Calculated properties

compound, space group, case, theory, disordering temperature by a learned potential's cluster expansion [K], temperature of full disorder by a learned potential's cluster expansion [K], share of antisites at 1000 K by a learned potential's cluster expansion [%], ordering energy by a learned potential's cluster expansion [meV per atom]
SbAs, R3m, -, "PET-MAD, in a cluster expansion on structures that the potential relaxed and DFT didn't", 770, 800, 50, 49
SnNbTi2, Cmcm, pair: Nb Ti, "PET-MAD, in a cluster expansion on structures that the potential relaxed and DFT didn't", 1260, 1280, 7.1, 49
SnNd2Te, I41/amd, pair: Sn Te, "PET-OMat, in a cluster expansion on structures that the potential relaxed and DFT didn't", 660, 680, 50, 30